{"compound": "elementary step H2(ads) + O(ads) → OH(ads) + H(ads) on Ru(0001)", "method": "harmonic transition-state theory on RPBE//rev-vdW-DF2", "log10 of the forward rate constant in s⁻¹ (200 °C, per site at unit coverages)": 1.5, "log10 of the forward rate constant in s⁻¹ (300 °C, per site at unit coverages)": 3.4, "log10 of the forward rate constant in s⁻¹ (400 °C, per site at unit coverages)": 4.8, "log10 of the backward rate constant in s⁻¹ (300 °C, per site at unit coverages)": 4.5}
{"compound": "the reaction cyclo[C(CH2CH3)(O)CHCHCHCHCH]* + O* → cyclo[C(CH2CH3)(O)CCHCHCHCH]* + OH* on Mo(321)", "method": "harmonic transition-state theory on RPBE//rev-vdW-DF2", "log10 of the forward rate constant in s⁻¹ (200 °C, per site at unit coverages)": -3.9, "log10 of the forward rate constant in s⁻¹ (300 °C, per site at unit coverages)": -1.0, "log10 of the forward rate constant in s⁻¹ (400 °C, per site at unit coverages)": 1.1, "log10 of the backward rate constant in s⁻¹ (300 °C, per site at unit coverages)": 5.6}